Crystal  Method  Remark  Activation barrier from the adsorbed reactant [eV]
reaction Ru(C2H4)Cp(CO)2* → RuCp(CO)2* + C2H4* on Ru(10-15)  r2SCAN+rVV10//rev-vdW-DF2  the same calculation in rev-vdW-DF2 missed its lab check; the saddle is mainly another motion than the bond's breaking  0.11